Simulation summary

- PtZnGa in Pnma: r2SCAN+rVV10 incompressibility 145 GPa